Simulation summary

[vdW-DF3-opt2] Cd1 P2 Rb2 Sr1 (P-4m2): volume = 31 Å³/atom
[PBEsol+D3] Br1 H1 O1 Sr1 (P6_3mc): hole mass (harmonic mean over directions) = 1.281 m_e
[PBEsol] Au3 Ga3 S3 Se1 Te2 (Cm): mean distance from the Ga site to its 4 nearest neighbours = 2.487 Å
[PBEsol] As1 F6 In1 (R-3): volume = 15 Å³/atom